Q: What does HSE06 on r2SCAN+rVV10 geometries give for polar Pca2₁ Hf0.5Zr0.5O2 with cation-site fractions of 6.25% Sr and 12.5% Ta (zero pressure, single Hf13Zr13Ta4Sr2O64 SQS realization, uniform (no nucleation or domain walls) switching via Pbcm with through-plane O displacement past the cations)?
A: The theoretical band gap (at the transition state) is 4.75 eV.

Task: estimate the rev-vdW-DF2 result for SiHCl2 adsorbed on Co/Si-terminated CoSi(100) precovered with 4.3 PF3 per nm² (1.17 nm² cell).
Answer: shortest Cl-Si distance (adsorbate Cl, surface Si) 2.52 Å, shortest Si-Co distance (adsorbate Si, surface Co) 2.20 Å, largest Cl-Si bond length inside the adsorbate 2.21 Å and d(Si–H) in the adsorbate 1.49 Å

Q: What does rev-vdW-DF2 give for the transition-state structure for F diffusing into TiSi(210) (Si/Ti termination) (axes b < c < a, 1.0 F atoms/nm², between its most stable site on the surface and that up to 2.15 Å deep)?
A: The maximal displacement magnitude among host atoms is 0.60 Å and the host strain energy E_strain is 1.27 eV.

Task: estimate the r2SCAN ΔSCF on r2SCAN+rVV10 geometries result for a surface Zn atom (bonded to 3 O, and to C of the adsorbate; 1.0 Å below the adsorbate-free surface's top heavy atom) beside reacted ZnEt2 (split into C2H5Zn (on O) and C2H5 (on Zn)) on hydroxylated wurtzite ZnO(0001), with 5.6 bridging OH per nm² (coverage 0.92 per nm²) (remark: its lab check passed, but had no case like this; the slab has an unscreened polarization field; the slab's own field lowers the top's lines by roughly 0.2 eV against the substrate's; its calibration, in a metal, may not carry over; other products may be lower).
Answer: EB(Zn 2p3/2) (adsorbate-free surface E_vac = 0, calibrated to one experimental line) 1024.02 eV

Task: estimate the r2SCAN+rVV10 result for an N atom (bonded to 2 C and Ta, and to Si of the surface) of intact adsorbed Ta(NMe2)5 on bare NiSi(010), in the setting Pnma, whose b is the shortest axis (coverage 0.44 per nm²) (remark: the thin slab distorts; the surface is metastable, as it has a lower form; at best metastable, as a reacted form is lower).
Answer: bond distance R(N–C) 1.49 Å, bond distance R(N–Ta) 2.20 Å, nitrogen–silicon bond distance to the surface 1.98 Å and height z (z = 0 at the top heavy atom of the adsorbate-free surface) 2.1 Å

Q: What does r2SCAN molecular dynamics give for the recoil ejection of O from the surface of fluorinated bixbyite Y2O3(111), with 3.1 bridging F per nm² (kick along the outward normal to the O atom, which has 4 O-Y bonds to the surface and lies 1.78 Å below the highest atom, 1.94 nm² cell at 0 K, one trajectory after a recoil of 12.23 eV)?
A: The O restoring force (t = 40.02 fs) is 1.25 eV/Å, the O restoring force (t = 49.1 fs) is 0.97 eV/Å, the O restoring force (t = 59.05 fs) is 0.63 eV/Å and the O restoring force (t = 69.78 fs) is 0.46 eV/Å.

Task: estimate the r²SCAN result for O on C's site in C (space group Fd-3m) (net spin 1 μB at charge -1 and 0 μB at charge -2) (remark: one charge would lose its carrier to a band; this method missed its lab check).
Answer: E(-/2-) - E_VBM 4.62 eV and E_CBM - E(-/2-) -0.26 eV

Task: estimate the PBEsol result for Ruddlesden-Popper Sr5Ti4O13 in which La occupies 1 of the Sr sites and Al occupies 1 of the Ti sites in each 2-formula-unit cell (lowest-energy arrangement found, stress-free, space group P1, axes of the ideal Ruddlesden-Popper cell with a ≤ b, single domain at 0 K, clamped strain) (remark: the same calculation in r2SCAN+rVV10 missed its lab check; functionals disagree on whether it's polar; seems to include a switch that may be irreversible; the cell is polar, so this may be a frozen ferroelectric's response).
Answer: large-signal εr (E ∥ b, ±1 MV/cm) 135, P_ind along b (E = 1 MV/cm, stiffer sense) 9.49 μC/cm2, charged energy density for a b-axis field of 1 MV/cm with the dielectrically stiffer polarity 4.02 J/cm³, ΔPb from 0 to 1 MV/cm (E ∥ b, softer sense) 14.31 μC/cm2 and stored energy density ∫E dP from 0 to 1 MV/cm along b, on the softer side of the P–E curve 4.07 J/cm³

Task: estimate the r2SCAN with a full core hole result for an O atom (neighbours Zn at 1.86 Å (which has 3 O), In at 2.15 Å (6 O), In at 2.17 Å (6 O), In at 2.31 Å (5 O); 2.54 Å from the defect) at an O vacancy (charge 0; the missing O was bonded to 2 In, 1 Ga and 1 Zn; nearest metals Ga at 1.7 Å, In at 2.1 Å, In at 2.4 Å, Zn at 2.7 Å and Zn at 2.9 Å) in In-Ga-Zn oxide (amorphous, 2:1:3 metal atomic ratio) (remark: such values missed their lab check; a learned potential made the glass; it may ionize in a larger cell).
Answer: O K-edge absorption onset shift relative to the same atom without the defect -0.23 eV and shift in the center of gravity of the O K-edge absorption relative to the same atom without the defect -0.21 eV

Task: estimate the r²SCAN result for tantalum at the coincidence-lattice interface of iridium (111) with the (0001) face of β-phase Si3N4 (ground-state solute site, one solute per 1.60 nm² of interface, lattice-matched at 25:3 surface cells with a 30° twist, Si3N4 strained by 3.2% and 3.2%) (remark: an idealized interface, with no sites tried inside the Si3N4).
Answer: shortest Ta–N interatomic distance involving the solute 1.99 Å, shortest Ta–Ir interatomic distance involving the solute 2.58 Å, shortest Ta–Si interatomic distance involving the solute 2.72 Å, QTAIM charge of the Ta solute 1.94 e, atomic magnetic moment of the Ta solute, Hirshfeld partitioning 0.00 μB and Voronoi atomic volume of segregated Ta 14.3 Å³

Task: estimate the r2SCAN+rVV10 result for a single W adatom on the Mo(110) surface alloy with 25 at.% Cu in the outermost layer (remark: not checked against measurements; the added element's arrangement is assumed).
Answer: lowest hopping diffusion barrier 1.077 eV and activation barrier for atomic exchange between the adatom and the surface layer 1.130 eV

Q: What does r2SCAN molecular dynamics give for the recoil ejection of HfCl from the surface of chlorinated monoclinic HfO2(-111) bearing 2.3 terminal Cl/nm² and 6.9 μ-Cl/nm² (one trajectory at a recoil energy of 15.58 eV, collective outward-normal kick to HfCl including bridging ligands, 6 Hf-O, 1 Hf-Cl and 1 Cl-Hf surface bonds, Hf 2.88 Å below the highest atom, 1.31 nm² cell, 0 K, departing species defined as the kicked atoms and any ligands hanging on them, excluding any that split off) (remark: may be off, as the trajectory didn't conserve energy well)?
A: The peak binding force on the escaping fragment is 5.10 eV/Å and the upward displacement of the departing fragment at the peak retarding force is 0.81 Å.

Task: estimate the ωB97M-V//ωB97X-D3(BJ) result for an intermediate of the gas-phase ligand exchange Ir(acac)(cod) + AlI3 → Ir(cod)I + Al(acac)I2 (singlet, with both the old and the new bonds; acac: acetylacetonate, cod: 1,5-cyclooctadiene) (remark: not checked against measurements).
Answer: H − H(separated reactants) at 298 K -142.1 kJ mol⁻¹

Q: What does RPBE//r2SCAN+rVV10 give for the etch step (*N)2(*NH)Si(NH2) + H2O(g) → (*N)2(*NH)Si(OH) + NH3(g) (H2O replacing NH2) on amorphous Si3N4 with 4.3 NH2 and 4.3 NH per nm² (at the Si that starts bonded to N at 1.71, N at 1.71, N at 1.81 and N at 1.85 Å, whose 1.71 Å bond breaks, 1.16 nm² cell) (remark: not checked against measurements; one patch of a glass that a learned potential made; one site of one small amorphous model; the surface is metastable, as it has a lower form)?
A: The ΔE_ads prior to reaction (< 0 when bound) is -0.23 eV.

Q: What does PBE0-D3(BJ)/SMD//B3LYP-D4 give for aqueous Si-O scission with H3PO4 as the etching species (Si(OH)3-OSiH3 cluster for SiO2) (6 extra explicit H2O, [etchant] = 1 M, associative pathway) (remark: this method missed its lab check; in ωB97M-V/SMD it lies below a neighboring minimum, so is no barrier from that side)?
A: The relative Gibbs energy of TS2 (hydrogen transfer, 25 °C, separated reactants as zero) is 59.4 kJ mol⁻¹.

Task: estimate the ωB97X-D3(BJ) result for the gas-phase protolysis Ta(CH3)3Cl2 + PH3 → Ta(CH3)2(PH2)Cl2 + CH4.
Answer: R_Ta–C (reacting bond in reactant 1) 2.14 Å, Ta-C Mayer BO (reacting bond, reactant 1) 1.10, Hirshfeld stockholder charge of the first reactant's tantalum atom 0.68 e, internuclear distance of the reacting H–P bond in the second reactant 1.42 Å and second-reactant Mayer bond order for the H–P bond that undergoes reaction 0.98

Task: estimate the r2SCAN+rVV10 result for a shorted capacitor of tetragonal (P4mm) PbTiO3 (001) between O-ended IrO2(110) electrodes (11 cation planes thick, ending in PbO, rutile IrO2 strained to fit the film, single domain, planes counted from the interface that the polarization points away from) (remark: not checked against measurements; an electrode reconstructed; an interface reacted).
Answer: Fermi-level density of states of cation layer 1 0.097 per eV per cation, Fermi-level density of states of cation layer 2 0.012 per eV per cation, Fermi-level density of states of cation layer 3 0.0025 per eV per cation, Fermi-level density of states of cation layer 4 0.00043 per eV per cation, Fermi-level density of states of cation layer 5 0.00011 per eV per cation and Fermi-level density of states of cation layer 6 2.8e-05 per eV per cation

Q: What does ωB97M-V/SMD//B3LYP-D4 give for the breaking of the Si-N bond by OH⁻(aq) in SiN_x modeled as the cluster Si(OH)3-NHSi(NH2)3 (3 extra explicit H2O, [etchant] = 1 M, associative pathway) (remark: this method missed its lab check; ωB97M-V's Si-N barriers are far below those from measured etch rates)?
A: The gas-phase electronic term ΔE‡_gas of the Gibbs energy of activation at 25 °C is -103.0 kJ mol⁻¹, the continuum solvation term of the activation Gibbs energy ΔG‡ at 25 °C is 79.5 kJ mol⁻¹, the ΔZPVE term in ΔG‡ (25 °C) is 15.4 kJ mol⁻¹, the thermal enthalpy contribution to the Gibbs free energy of activation at 25 °C is -7.1 kJ mol⁻¹ and the entropic contribution (−TΔS‡) to the Gibbs free energy of activation at 25 °C is 70.2 kJ mol⁻¹.

Q: What does r²SCAN give for an α-In2Se3-type monolayer of AlGaSe2Te (Se-Al-Te-Ga-Se from the bottom) (the polar form is the one with its fourfold metal below, in the reversed form with its fourfold metal above, on the polar form's lattice) (remark: not checked against measurements; the gap closes away from the polar form, so it's sensitive to the k-mesh; the polar form is unstable)?
A: The energy relative to the polar phase is -361.20 meV per 5-atom cell.

Task: estimate the HSE06 result for B on Si's site next to vanadium (V, which isn't a vacancy) on Si's site in 4H-SiC (space group P63mc) (4H polytype, charge -1, spin 1/2, on the hexagonal site of Si and the quasi-cubic site of Si, about C1 symmetry, nucleus: C with 1 B at 1.73 Å, 2 Si at 1.87 to 1.88 Å and 1 V at 1.95 Å, 1.95 Å from the atom with the most spin).
Answer: principal ¹³C hyperfine coupling constant of smallest magnitude -16.3 MHz, middle principal component of the carbon-13 HFC tensor (ordered by magnitude) -20.6 MHz, A(¹³C) principal value (largest in magnitude) -23.2 MHz and core contribution to A_iso(¹³C) 4.96 MHz

Q: What does RPBE on r2SCAN geometries give for vacancy-assisted Nb migration in ZrC (space group Fm-3m) (replacing zirconium, with a zirconium-site vacancy as its partner) (remark: not checked against measurements; a lower path may be missing; may be too low, as another hop didn't converge; activation energies built on it missed their lab check)?
A: The activation energy for migration in three dimensions is 4.96 eV and the highest transition-state energy among the impurity hops, referenced to the ground-state impurity–vacancy complex is 4.96 eV.

Task: estimate the r²SCAN result for V_O + H near the interface of m-HfO2(001) on amorphous SiO2 (0.2 Å from interface 1 in m-HfO2) (remark: one site in one model; the passivant doesn't stay bonded at the defect; the defect moves or rebonds away from this site; includes a wider rearrangement of the stack; its depth differs with its charge; the same calculation in HSE06 missed its lab check).
Answer: defect level (+3/+1) measured from the valence band edge of monoclinic HfO2 2.71 eV

Task: estimate the DD-PBE0 on HSE06 geometries result for the Mg_Al-C_N complex in AlN (charge 0, spin 1, about Cs symmetry, nucleus: Al with 3 N at 1.86 to 1.90 Å and 1 C at 1.95 Å, 1.95 Å from the atom with the most spin) (remark: the ground state is unsure).
Answer: ²⁷Al CQ 3.95 MHz and spin density integrated over the atom's Voronoi cell 0.007 electrons

Task: estimate the r2SCAN+rVV10//rev-vdW-DF2 result for bond scission in SiBrI3* yielding SiBrI2* + I* on Si-terminated HfSi(210) (axes chosen so that b < c < a) (remark: the same calculation in rev-vdW-DF2 missed its lab check; it probably has a faster way to split; a reactant or product has no intact minimum).
Answer: transition-state energy referenced to the vapour-phase reactant -3.35 eV

Task: estimate the TASK result for Ga vacancy near the pseudomorphic Al0.5Ga0.5N/GaN(0001) interface (GaN side of interface 1, the Ga-face (0001) of GaN facing Al0.5Ga0.5N, 6.2 Å in, 4 N neighbours) (remark: one site in one model; the defect moves or rebonds away from this site; the same calculation in HSE06 missed its lab check).
Answer: effective correlation energy U for defect charge q = +3 0.83 eV

Q: What does DD-PBE0 on HSE06 geometries give for the Al_Si-Al_Si complex in sinoite (Si2N2O) (charge +1, spin 3/2, about C1 symmetry, nucleus: Al with 1 O at 1.68 Å and 3 N at 1.80 to 1.90 Å, part of the defect, 1.86 Å from the atom with the most spin) (remark: the sign means little, as η is near 1)?
A: The ²⁷Al CQ is -10.9 MHz.

Task: estimate the RPBE//rev-vdW-DF2 result for adsorbed CH3CH(CH)NCHCNC(CH3)CH3 on Co/Si-terminated CoSi2(110) (remark: the same calculation in rev-vdW-DF2 missed its lab check).
Answer: formation energy w.r.t. CH4(g) + NH3(g) + H2(g) 10.41 eV

Q: What does PBEsol give for Ce-substituted perovskite CaTiO3 (1 Ce on Ti sites per 8 formula units) (fully relaxed, space group P1) (remark: not checked against measurements)?
A: The lowest zone-center optical phonon frequency of the 40-atom cell without LO-TO splitting is 82 cm^-1 and the highest Γ-point optical phonon frequency (40-atom cell, without LO-TO splitting) is 776 cm^-1.

Q: What does HSE06-D3(BJ)//r2SCAN+rVV10 with a ωB97M-V cluster correction give for the etch step (*O)SiF3 + HCl(g) + NH3(g) → *OH + NH3(g) + SiClF3(g) (HCl breaking the last Si-O back bond, with NH3 as the proton's relay; once the site has reacted with 2 HF) on amorphous SiO2 with 4.1 OH per nm² (at the Si that starts bonded to F at 1.56, F at 1.57, F at 1.57 and O at 1.60 Å, whose 1.60 Å bond breaks, 1.45 nm² cell) (remark: not checked against measurements; a proton is already shared or passed in the adsorbed state; one patch of a glass that a learned potential made; one site of one small amorphous model; the surface is metastable, as it has a lower form)?
A: The E_coads (both molecules before reaction, negative when bound) is -1.63 eV.

Task: estimate the HSE06 result for interstitial C in orthorhombic Sb2Se3 (space group Pnma) (remark: a lower state may be missing; this method missed its lab check).
Answer: maximum stable charge state, q_max 4 e and lowest thermodynamically stable charge state -2 e

Q: What does r2SCAN+rVV10//rev-vdW-DF2 give for the formation of gas-phase CdI2 from crystalline CdI2 (layered, space group P3m1, Z = 10 per primitive cell) (remark: the same calculation in rev-vdW-DF2 missed its lab check on differences between like compounds)?
A: The static sublimation energy without vibrational contributions is 154.2 kJ mol⁻¹ and the approximate solid-to-gas enthalpy change at 298 K (static energy change − 2RT) is 149.3 kJ mol⁻¹.

Q: What does transition-state theory on r2SCAN+rVV10 give for the reaction O-H* + ZnEt2 → O-ZnEt* + C2H6 (first ligand exchange) on hydroxylated α-Al2O3(0001) surface bearing 5.1 terminal OH and 5.1 bridging OH per nm² (cell area 1.37 nm²) (remark: this method missed its lab check on barriers)?
A: The log10 of the rate constant (s⁻¹) for reaction from the adsorbed state at 100 °C is 5.3, the log10 of the rate constant (s⁻¹) for reaction from the adsorbed state at 200 °C is 6.7, the log10 of the rate constant (s⁻¹) for reaction from the adsorbed state at 300 °C is 7.6 and the log10 of the rate constant (s⁻¹) for reaction from the adsorbed state at 400 °C is 8.2.